With HSE06, we obtain for a defect pair of substitutional In and substitutional Te in Si (total magnetization (μB): 0 for q = +1, 1 for q = 0) (remark: depends on the cell's size) a mass-weighted lattice relaxation ΔQ between the +1 and 0 charge states of 1.22 amu^½ Å and a max. atomic displacement, +1/0 of 0.07 Å.

Calculations on Ag at the Ga position in GaAs (total magnetization (μB): 1 for q = -1, 0 for q = -2) with HSE06 yield a mass-weighted lattice relaxation ΔQ between the -1 and -2 charge states of 2.10 amu^½ Å and a max. atomic displacement, -1/-2 of 0.07 Å.